Sn4Ge4TeSSe6 [Pm] / PBEsol (remark: doubtful: the cell and its end members may not have kept one structure) / mixing energy relative to Sn2Ge2SSe3 and Sn2Ge2TeSe3 in the R3m structure 7.632 meV/atom